Computed values

compound & symmetry & case & theory & remark & result & experiment \\
\hline
Cd2HgSTe2 & Imm2 & - & r2SCAN meta-GGA & - & lattice parameter a 4.510 Å; unit-cell parameter b 4.511 Å; unit-cell parameter c 18.83 Å; density 6.179 g/cc; average nearest-neighbor distance 2.712 Å; separation of the closest pair of atoms 2.597 Å & - \\
trigonal MgZnO$_{2}$ & P3m1, No. 156 & (11-20) surface plane, 6.5 Å thick film & HSE06 hybrid DFT & - & calculated bandgap energy 3.89 eV & Mg0.5Zn0.5O (alloy): band gap 4.5 eV (film) \\
triclinic In$_{12}$P$_{6}$As$_{3}$BiSb$_{2}$ & P1, No. 1 & - & DFT (PBEsol) & - & average distance d$_{avg}$ from Bi to the 4 nearest atoms 2.823 Å & - \\
PbS & - & (001) slab, thickness ≈ 12 Å, Sn substituted for the outermost Pb & rev-vdW-DF2 & - & EA 3.56 eV & - \\
MnP-type ZrTe & Pnma, No. 62 & - & WC & - & DOS within ~0.2 eV of E$_{F}$ 0.431 states/eV per atom & - \\
cubic Al$_{3}$BP$_{4}$ & P-43m, No. 215 & - & HSE06 hybrid DFT & - & calculated bandgap energy 1.90 eV & - \\
In2Te2S & Cm & Sn substituting for In (next to 1 S and 3 Te), 1 in 12 & PET-OMAD-S (machine-learned potential) & - & substitution energy 0.73 eV & - \\
TaSTe & R3m & sheet, 2 layers & r2SCAN+rVV10 & - & DOS within ~0.2 eV of E$_{F}$ 0.896 states/eV per atom & - \\
TiSi2O6 & C2 & - & DFT-LDA & - & mean atomic volume 13.2 Å3/atom & - \\
orthorhombic TiTaSi$_{4}$ & Amm2, No. 38 & (010) surface plane, 3.5 Å thick film & DFT (PBEsol) & - & DOS within ~0.2 eV of E$_{F}$ 0.984 states/eV per atom & - \\
orthorhombic LuFe$_{2}$B$_{2}$C & Fmmm, No. 69 & - & DFT (PBE) & - & calculated bandgap energy 0.00 eV & - \\
Cs2PtC2 & P-3m1 & (11-20) surface, 11.2 Å film & r2SCAN meta-GGA & doubtful: it includes the strain energy of another functional's geometry & γ$_{surf}$ 0.30 J/m2 & - \\